First-principles data

crystal & system & method & remark & result \\
\hline
surface reaction CH3CH2OH* → CH2CH2OH* + H* over Ru(0001) at a Me-amd coverage of 3.1 per nm² & 1.59 nm² cell, Me-amd: N,N'-dimethylacetamidinate & harmonic transition-state theory on r²SCAN+rVV10//rev-vdW-DF2 & the same calculation in rev-vdW-DF2 missed its lab check on clean surfaces' barriers & log10 of the forward rate constant in s⁻¹ (200 °C) 2.7; log10 of the forward rate constant in s⁻¹ (300 °C) 4.2; log10 of the forward rate constant in s⁻¹ (400 °C) 5.3; log10 of the backward rate constant in s⁻¹ (300 °C, per site at unit coverages) 7.0; log10 of the reaction probability per collision from the gas (300 °C, if the layer doesn't block it) -7.2 \\
reaction Rh(C2H4)(Cp)* → Rh(Cp)* + C2H4* on Rh(100) & - & harmonic transition-state theory on optB88-vdW//rev-vdW-DF2 & the same calculation in rev-vdW-DF2 missed its lab check on barriers; a bond is so stretched that an adsorbate may be little more than its pieces; a pose with a barely broken bond is lower; the barrier may be far too high, as the path may not begin at the reactant's lowest pose & log10 of the forward rate constant in s⁻¹ (200 °C) 6.4; log10 of the forward rate constant in s⁻¹ (300 °C) 7.5; log10 of the forward rate constant in s⁻¹ (400 °C) 8.3 \\
the reaction SiHCl3* → SiCl3* + H* on Si-terminated CoSi2(111) precovered with 16.1 Si per nm² & 1.12 nm² cell & harmonic transition-state theory on rev-vdW-DF2 & this method missed its lab check on clean surfaces' barriers; may be too fast, as any rise to the separated fragments isn't counted & log10 of the forward rate constant in s⁻¹ (200 °C) 6.6; log10 of the forward rate constant in s⁻¹ (300 °C) 7.6; log10 of the forward rate constant in s⁻¹ (400 °C) 8.3; log10 of the reaction probability per collision from the gas (300 °C) -5.5 \\
reaction Mo((CH3)3CN)2Cl2* + Al* → Mo((CH3)3CN)2Cl* + AlCl* on Mo(110) precovered with 14.3 Al per nm² & 1.75 nm² of surface per periodic cell & harmonic transition-state theory on optB88-vdW//rev-vdW-DF2 & the same calculation in rev-vdW-DF2 missed its lab check on clean surfaces' barriers; an adsorbed state may be short-lived; it may split as it lands; may be too fast, as any rise to the separated fragments isn't counted & log10 of the forward rate constant in s⁻¹ (200 °C, per site at unit coverages) 9.2; log10 of the forward rate constant in s⁻¹ (300 °C, per site at unit coverages) 9.9; log10 of the forward rate constant in s⁻¹ (400 °C, per site at unit coverages) 10.4 \\
decomposition of adsorbed IrO(CH2CHCH2) to adsorbed IrO and adsorbed CH2CHCH2 on the Ir(100) surface & - & harmonic transition-state theory on rev-vdW-DF2 & this method missed its lab check on barriers; DFT didn't follow the whole path & log10 of the forward rate constant in s⁻¹ (200 °C) 2.7; log10 of the forward rate constant in s⁻¹ (300 °C) 4.4; log10 of the forward rate constant in s⁻¹ (400 °C) 5.6; log10 of the backward rate constant in s⁻¹ (300 °C, per site at unit coverages) -4.3 \\
reaction AlH3(N(CH3)3)* → AlH2(N(CH3)3)* + H* on Al/Ni-terminated NiAl(110) precovered with 1.2 iPr-amd per nm² & 1.64 nm² cell, iPr-amd: N,N'-diisopropylacetamidinate & harmonic transition-state theory on optB88-vdW//rev-vdW-DF2 & the same calculation in rev-vdW-DF2 missed its lab check on clean surfaces' barriers; may be too fast, as any rise to the separated fragments isn't counted & log10 of the forward rate constant in s⁻¹ (200 °C) 11.1; log10 of the forward rate constant in s⁻¹ (300 °C) 11.5; log10 of the forward rate constant in s⁻¹ (400 °C) 11.7; log10 of the reaction probability per collision from the gas (300 °C, if the layer doesn't block it) 0.0 \\